According to rev-vdW-DF2, the reaction O2* → 2 O* on Si-terminated ZrSi2(021) (axes c < a < b) (remark: not checked against measurements) has a ΔE_rxn (species adsorbed separately) of -4.96 eV.
According to RPBE//rev-vdW-DF2, the reaction Ni(acac)* + H* → Ni* + Hacac* on Ni/Si-terminated NiSi(010) (axes b < a < c) (Hacac: acetylacetone (enol), acac: acetylacetonate) (remark: this method puts whole depositions too far uphill) has a ΔE_rxn (species adsorbed separately) of -0.31 eV.
At the r2SCAN+rVV10//rev-vdW-DF2 level, SiClF2* → SiF2* + Cl* on Si/Ti-terminated Ti5Si3(0001) (remark: not checked against measurements; run without spin, with rev-vdW-DF2's change with spin added; the program warned about an electronic state) shows a ΔE_rxn (species adsorbed separately) of -1.27 eV.
At the rev-vdW-DF2 level, the reaction Si2H6* → SiH3SiH2* + H* on Si-terminated IrSi(011) (axes b < a < c) precovered with 7.6 Si per nm² (1.57 nm² cell) (remark: not checked against measurements) shows a ΔE_rxn (species adsorbed separately) of -1.02 eV.
At the rev-vdW-DF2 on r2SCAN+rVV10 geometries level, the reaction Si-N + HCl → Si-Cl + H-N of one molecule with one Si-N bond in Hf2Si2O5N2 in non-crystalline form (at one 1.7 Å bond picked for a low transition state, with the attacked Si bonded to 3 O and 1 N, and the leaving N to 2 Si and 2 Hf at angles of 88°, 121° and 142° to the bond) (remark: the same calculation in r2SCAN+rVV10 missed its lab check on reaction energies; a learned potential made the glass; the search is unsure in glasses with a metal; the attacked bond doesn't fully break) shows an E(product) − E(empty glass) − E(free molecule) of 0.58 eV.
According to rev-vdW-DF2, COOH* → COH* + O* on Rh(100) (remark: not checked against measurements) has a ΔE_rxn (species adsorbed separately) of 0.07 eV.
According to PBE0-D3(BJ) on r2SCAN+rVV10 geometries, the reaction B-O + HCl → B-Cl + H-O of one molecule with one B-O bond in BSG dielectric containing four boron atoms per 15 silicon atoms (represented by Si30B8O72) (at one 1.36 Å bond picked as typical, with the attacked B bonded to 3 O, and the leaving O to 1 B and 1 Si at an angle of 149° to the bond) (remark: the same calculation in r2SCAN+rVV10 missed its lab check on reaction energies; the glass is a bond-switching model; the attacked bond doesn't fully break) has an E(product) − E(empty glass) − E(free molecule) of 0.47 eV.
According to r2SCAN+rVV10, the reaction O-H* + O-Ti(NMe2)3* → (O)2Ti(NMe2)2* + HNMe2 (later ligand exchange; following O-H* + Ti(NMe2)4 → O-Ti(NMe2)3* + HNMe2; the grafted Ti is bonded to two O and one OH of the surface) on amorphous Ta2O5 with 4.7 OH per nm² (1.27 nm² cell) (remark: not checked against measurements; one patch of a glass that a learned potential made) has a reaction energy with products at infinite separation of -0.18 eV, a reaction energy to the adsorbed products, before desorption of -0.43 eV and a desorption energy of the gas-phase product of 0.24 eV.